Si5 Sn1 (space group C2/m, no. 12), +1.5% equibiaxial strain in (100)
functional: LDA
first-shell Si bond distance (max.): 2.582 Å
strain along the (100) plane normal: -0.757 %

Nb1 Si4 V2 Zr1 (space group Pmm2, no. 25), P = 4 GPa
functional: r2SCAN
first-shell Si bond distance (max.): 2.959 Å
volumetric strain: -2.479 %

Ge1 Ni2 Si1 (space group P2₁/m, no. 11), uniaxial strain ∥ [010]: +1%
functional: PBE
first-shell Si bond distance (max.): 2.418 Å
average lateral strain: -0.405 %

Ge1 O4 Si1 (space group Cmmm, no. 65), +2% equibiaxial strain in (001)
functional: PBEsol
first-shell Si bond distance (max.): 1.846 Å
strain along the (001) plane normal: -1.060 %

Ge2 Mo1 Nb1 Si2 (space group F222, no. 22)
functional: r2SCAN
first-shell Si bond distance (max.): 3.284 Å

Ge3 O8 Si1 (space group C2, no. 5), -1.6% equibiaxial strain in (010)
functional: PBE
first-shell Si bond distance (max.): 1.636 Å
strain along the (010) plane normal: 0.667 %

HfTi3Si8 (space group C222), -2.4% biaxial strain in the (001) plane
functional: PBE
first-shell Si bond distance (max.): 3.297 Å
strain along the (001) plane normal: 0.601 %

Ni1 Pt1 Si2 (space group Pmc2₁, no. 26), -1.5% equibiaxial strain in (100)
functional: PBE
first-shell Si bond distance (max.): 2.767 Å
strain along the (100) plane normal: 1.712 %